Relaxed structures from a DFT study of Nb on Al's site in YAl3N4 (Cm)

They can include metastable forms and reference structures, such as a clean host or a free molecule. Learned potentials proposed many of the starting structures, and made any amorphous part.

A periodic cell (Al26N36NbY9, charge -3, net moment 1 μB), relaxed in DD-RSH-CAM with forces of up to 0.10 eV/Å left:
72
Lattice="0 -9.8123 0 9.1326 0 5.0285 -8.6343 -4.9061 5.0669" pbc="T T T"
N 0.106 -8.2 1.234
N 0.139 -4.984 1.181
N 0.145 -1.592 1.238
Al 1.799 -8.203 2.029
Al 1.828 -4.966 1.968
Al 1.82 -1.61 2.041
Al -1.349 -8.204 2.394
Al -1.282 -4.971 2.388
Al -1.298 -1.615 2.399
Al 4.529 -9.753 2.541
Al 4.463 -6.45 2.497
Al 4.536 -3.212 2.498
N -1.23 -3.292 3.28
N -1.223 -9.826 3.425
N -1.209 -6.603 3.379
N 4.593 -8.079 3.495
N 4.564 -4.811 3.531
N 4.57 -1.597 3.535
N 1.281 -5.034 3.733
N 1.262 -8.24 3.882
N 1.215 -1.661 3.855
N -4.629 -9.796 3.967
N -4.502 -6.568 4.048
N 7.017 -6.421 4.039
N 7.148 -3.21 3.98
N 7.034 -9.75 4.077
N -4.54 -3.283 4.056
Al 0.402 -3.413 4.317
Al 0.371 -9.858 4.417
Al 0.393 -6.59 4.38
Al -5.437 -11.457 4.539
Al -5.489 -8.155 4.5
Al 6.222 -8.128 4.484
Al 6.197 -4.825 4.549
Al 6.231 -1.565 4.505
Al -5.394 -4.937 4.6
Y -2.722 -9.644 5.031
Y -2.549 -12.983 5.131
Y 3.122 -8.183 5.075
Y 3.039 -1.766 5.135
Y -2.536 -6.373 5.158
Y 3.018 -4.864 5.152
N 1.099 -3.626 6.1
N -2.801 -11.23 6.383
N 3.335 -9.862 6.359
N 0.212 -6.686 6.426
N 3.402 -6.548 6.406
N 3.687 -3.3 6.447
N -5.853 -11.472 6.5
N -5.846 -8.175 6.492
N 5.983 -8.175 6.55
N -2.604 -8.063 6.46
N -2.701 -4.769 6.495
N 6.081 -11.409 6.554
N 0.055 -9.827 6.574
N -5.831 -4.904 6.564
N 6.097 -4.935 6.559
Nb -0.482 -4.403 6.9
Al 5.048 -9.829 7.12
Al -1.139 -11.411 7.23
Al -0.874 -8.151 7.156
Al 5.098 -6.536 7.178
Al 5.287 -3.278 7.219
Al 1.895 -9.851 7.525
Al 1.923 -6.574 7.508
Al 2.265 -3.352 7.604
N 2.127 -11.482 8.501
N 2.031 -8.202 8.497
N 2.181 -4.993 8.569
Y 0.436 -11.511 9.912
Y 0.434 -4.901 9.923
Y 0.474 -8.177 10.06

A periodic cell (Al26N36NbY9, charge -4), relaxed in DD-RSH-CAM with forces of up to 0.13 eV/Å left:
72
Lattice="0 -9.8123 0 9.1326 0 5.0285 -8.6343 -4.9061 5.0669" pbc="T T T"
N 0.102 -8.202 1.209
N 0.137 -5.004 1.156
N 0.145 -1.572 1.223
Al 1.791 -8.207 2.014
Al 1.816 -4.976 1.963
Al 1.808 -1.604 2.044
Al -1.344 -8.203 2.382
Al -1.281 -4.977 2.367
Al -1.296 -1.612 2.387
Al 4.469 -6.449 2.504
Al 4.524 -3.209 2.496
Al 4.535 -9.75 2.551
N -1.249 -3.294 3.234
N -1.226 -9.825 3.422
N -1.21 -6.606 3.367
N 4.581 -8.075 3.507
N 4.556 -4.801 3.526
N 4.55 -1.605 3.541
N 1.277 -5.044 3.726
N 1.253 -8.246 3.864
N 1.201 -1.666 3.858
N -4.608 -9.783 3.975
N 7.151 -3.209 3.989
N 6.979 -9.766 4.108
N -4.486 -6.561 4.058
N 6.979 -6.41 4.053
N -4.545 -3.281 4.063
Al 0.368 -9.863 4.414
Al 0.391 -6.591 4.374
Al 0.353 -3.431 4.363
Al -5.424 -11.45 4.545
Al -5.479 -8.146 4.503
Al 6.216 -8.125 4.491
Al 6.21 -1.577 4.52
Al -5.388 -4.933 4.611
Al 6.186 -4.82 4.552
Y -2.704 -9.651 5.05
Y -2.531 -12.979 5.123
Y 3.102 -8.172 5.076
Y 3.02 -1.773 5.15
Y -2.506 -6.361 5.171
Y 3.015 -4.855 5.156
N 1.167 -3.662 6.09
N -2.791 -11.238 6.396
N 3.343 -9.851 6.354
N 0.228 -6.724 6.404
N 3.404 -6.544 6.41
N -5.846 -11.472 6.502
N -5.854 -8.172 6.487
N -2.604 -8.059 6.469
N -2.705 -4.755 6.495
N 3.702 -3.293 6.459
N 6.076 -11.404 6.562
N 0.069 -9.827 6.574
N 5.981 -8.17 6.561
N -5.826 -4.905 6.576
N 6.089 -4.936 6.559
Nb -0.45 -4.365 6.891
Al 5.054 -9.822 7.123
Al -1.116 -11.483 7.245
Al -0.866 -8.161 7.156
Al 5.099 -6.531 7.184
Al 5.297 -3.276 7.235
Al 1.907 -9.838 7.527
Al 1.912 -6.56 7.502
Al 2.256 -3.345 7.617
N 2.163 -11.452 8.5
N 2.038 -8.19 8.501
N 2.196 -4.999 8.577
Y 0.426 -11.536 9.853
Y 0.4 -4.891 9.87
Y 0.481 -8.177 10.068

A periodic cell (Al26N36NbY9, charge -2), relaxed in DD-RSH-CAM with forces of up to 0.16 eV/Å left:
72
Lattice="0 -9.8123 0 9.1326 0 5.0285 -8.6343 -4.9061 5.0669" pbc="T T T"
N 0.136 -8.184 1.277
N 0.164 -4.914 1.285
N 0.13 -1.618 1.271
Al 1.832 -8.188 2.031
Al 1.862 -4.904 2.043
Al 1.831 -1.602 2.028
Al -1.328 -8.173 2.413
Al -1.321 -4.907 2.395
Al -1.335 -1.635 2.404
Al 4.527 -9.808 2.543
N -1.223 -9.812 3.415
N -1.21 -6.538 3.374
N 4.687 -4.895 3.427
N -1.208 -3.273 3.353
N 4.615 -8.12 3.495
N 4.604 -1.683 3.5
N 1.267 -8.18 3.875
N 1.334 -4.896 3.908
N 1.276 -1.603 3.863
N -4.598 -9.804 3.978
N -4.542 -6.53 4.022
N -4.533 -3.272 4.031
N 6.968 -9.812 4.107
Al 0.393 -9.805 4.389
Al 0.402 -6.532 4.381
Al 6.302 -4.895 4.445
Al 0.401 -3.25 4.361
Al -5.461 -11.456 4.507
Al -5.465 -8.158 4.506
Al 6.244 -8.163 4.5
Al -5.472 -4.898 4.503
Al 6.234 -1.639 4.508
Y 3.116 -11.472 5.09
Y -2.684 -9.8 5.051
Y 3.125 -8.155 5.073
Y -2.578 -6.457 5.135
Y 3.234 -4.901 5.079
Y -2.542 -3.328 5.143
N 0.24 -12.868 6.327
N -2.566 -11.434 6.408
N 3.374 -9.806 6.376
N -2.563 -8.159 6.406
N 0.254 -6.701 6.389
N 3.406 -6.541 6.409
N 3.388 -3.276 6.428
N -5.805 -11.445 6.512
N 0.125 -9.796 6.529
N -5.812 -8.167 6.504
N 6.017 -8.156 6.546
N -5.826 -4.898 6.532
N 6.03 -4.902 6.492
N 6.007 -1.648 6.545
N -2.654 -4.896 6.571
Al -0.838 -11.409 7.12
Al 5.074 -9.806 7.127
Al -0.839 -8.187 7.13
Al 5.095 -6.54 7.167
Nb -0.566 -4.879 7.182
Al 5.084 -3.267 7.178
Al 1.869 -13.057 7.528
Al -4.057 -11.445 7.518
Al 1.936 -9.808 7.529
Al -4.061 -8.165 7.517
Al 1.92 -6.568 7.524
N 2.083 -4.92 8.449
N 2.073 -11.424 8.507
N 2.068 -8.188 8.508
N -1.463 -11.43 9.002
N -1.451 -8.167 9.008
Y 0.493 -11.471 10.025
Y 0.504 -8.161 10.048
Y 0.409 -4.895 9.953

A periodic cell (Al26N36NbY9, charge -2), relaxed in DD-RSH-CAM with forces of up to 0.12 eV/Å left:
72
Lattice="0 -9.8123 0 9.1326 0 5.0285 -8.6343 -4.9061 5.0669" pbc="T T T"
N 0.136 -8.195 1.286
N 0.17 -4.931 1.29
N 0.13 -1.612 1.263
Al 1.827 -8.182 2.039
Al 1.865 -4.915 2.047
Al 1.824 -1.601 2.031
Al -1.324 -8.179 2.414
Al -1.312 -4.913 2.404
Al -1.334 -1.626 2.398
Al 4.508 -9.811 2.551
N -1.209 -3.261 3.338
N -1.222 -9.813 3.42
N -1.207 -6.553 3.375
N 4.693 -4.887 3.423
N 4.633 -8.124 3.488
N 4.596 -1.682 3.513
N 1.267 -8.171 3.891
N 1.341 -4.899 3.91
N 1.272 -1.602 3.861
N -4.589 -9.801 3.979
N -4.542 -6.533 4.012
N -4.551 -3.275 4.028
N 6.991 -9.834 4.099
Al 0.395 -9.803 4.391
Al 0.39 -6.516 4.411
Al 6.307 -4.886 4.446
Al 0.39 -3.261 4.362
Al -5.464 -11.449 4.508
Al -5.459 -8.16 4.506
Al 6.265 -8.165 4.485
Al -5.468 -4.907 4.503
Al 6.232 -1.649 4.512
Y 3.094 -11.482 5.108
Y -2.677 -9.793 5.057
Y 3.141 -8.159 5.055
Y -2.581 -6.439 5.122
Y 3.236 -4.895 5.076
Y -2.564 -3.339 5.108
N 0.255 -12.857 6.31
N -2.556 -11.447 6.392
N 3.372 -9.802 6.373
N -2.559 -8.144 6.407
N 0.255 -6.693 6.438
N 3.42 -6.546 6.391
N 3.375 -3.285 6.448
N -5.795 -11.448 6.515
N 0.123 -9.789 6.534
N -5.817 -8.166 6.501
N 6.025 -8.163 6.539
N -5.838 -4.898 6.534
N 6.032 -4.9 6.494
N 6.002 -1.646 6.544
N -2.686 -4.887 6.571
Al -0.831 -11.417 7.118
Al 5.071 -9.805 7.127
Al -0.842 -8.19 7.139
Nb -0.635 -4.846 7.128
Al 5.105 -6.541 7.158
Al 5.078 -3.27 7.178
Al -4.038 -11.444 7.515
Al 1.935 -9.798 7.529
Al -4.062 -8.157 7.514
Al 1.957 -6.584 7.513
Al 1.851 -13.053 7.562
N 2.082 -11.397 8.509
N 2.069 -8.183 8.512
N 2.072 -4.957 8.453
N -1.474 -11.413 8.999
N -1.436 -8.159 9.017
Y 0.484 -11.491 10.007
Y 0.422 -4.881 9.95
Y 0.519 -8.178 10.069

A periodic cell (Al26N36NbY9, charge -1, net moment 3 μB), relaxed in DD-RSH-CAM with forces of up to 0.20 eV/Å left:
72
Lattice="0 -9.8123 0 9.1326 0 5.0285 -8.6343 -4.9061 5.0669" pbc="T T T"
N 0.131 -8.184 1.298
N 0.166 -4.908 1.321
N 0.131 -1.633 1.298
Al 1.828 -8.184 2.06
Al 1.87 -4.906 2.072
Al 1.828 -1.629 2.059
Al -1.335 -8.182 2.433
Al -1.309 -4.91 2.444
Al -1.334 -1.637 2.433
Al 4.497 -9.817 2.513
N -1.224 -9.816 3.425
N -1.205 -6.559 3.397
N 4.721 -4.91 3.417
N -1.208 -3.261 3.398
N 4.645 -8.153 3.482
N 4.642 -1.667 3.484
N 1.274 -8.187 3.895
N 1.334 -4.905 3.929
N 1.272 -1.623 3.893
N -4.612 -9.812 3.983
N -4.61 -6.526 3.99
N -4.61 -3.286 3.99
N 7.08 -9.813 4.101
Al 0.395 -9.811 4.41
Al 0.392 -6.531 4.448
Al 6.326 -4.907 4.446
Al 0.392 -3.28 4.448
Al -5.49 -11.453 4.504
Al -5.49 -8.172 4.504
Al 6.268 -8.176 4.505
Al -5.528 -4.907 4.481
Al 6.267 -1.638 4.506
Y 3.241 -4.908 5.043
Y 3.138 -11.467 5.064
Y -2.689 -9.815 5.056
Y 3.142 -8.165 5.064
Y -2.652 -6.502 5.069
Y -2.652 -3.318 5.07
N 0.261 -12.867 6.425
N -2.553 -11.467 6.391
N 3.359 -9.816 6.381
N -2.555 -8.164 6.392
N 0.258 -6.756 6.426
N 3.4 -6.536 6.39
N 3.402 -3.283 6.391
N -5.807 -11.454 6.519
N 0.119 -9.813 6.52
N -5.808 -8.172 6.518
N 6.012 -8.167 6.538
N -5.859 -4.907 6.521
N -2.705 -4.911 6.499
N 6.046 -4.908 6.5
N 6.014 -1.647 6.538
Al -0.832 -11.414 7.12
Al 5.06 -9.813 7.134
Al -0.833 -8.212 7.121
Al 5.086 -6.541 7.144
Nb -0.741 -4.905 7.057
Al 5.088 -3.273 7.144
Al -4.037 -11.461 7.513
Al 1.906 -9.816 7.518
Al -4.038 -8.171 7.514
Al 1.925 -6.589 7.488
Al 1.926 -3.231 7.488
N 1.966 -4.91 8.431
N 2.041 -11.442 8.511
N 2.04 -8.19 8.51
N -1.429 -11.455 9.007
N -1.43 -8.17 9.007
Y 0.449 -4.909 10.048
Y 0.504 -11.447 10.077
Y 0.504 -8.181 10.076
